Al on Hf's site next to W on Hf's site in HfZrO4 (space group Pc) (polar orthorhombic phase, Hf and Zr in alternate (001) planes, charge -2, spin 3/2, about C1 symmetry, nucleus: W with 6 O at 2.07 to 2.17 Å, part of the defect and with the most spin) was studied in r2SCAN on HSE06 geometries (remark: transition-metal guests' couplings missed their lab check; the orbital term is left out, and may be large; the isotropic part lacks core polarization; in a test radical the isotropic part was over 25% off the all-electron value), where its ¹⁸³W anisotropic HFCC (A∥ − A_iso)/2 equals 2.76 MHz.